Simulation summary

crystal & symmetry & system & theory & result \\
\hline
HgBa$_2$O$_2$Br$_2$ & C2/m & S replacing Br ($\mathrm{S_{Br}}$), 1 in 8 & GGA-PBEsol & ΔE$_{sub}$ 2.73 eV \\
Pd$_4$W$_3$V$_5$ & I4mm & - & PET-OMat-S (machine-learned potential) & atomic volume 14.8 Å³ per atom \\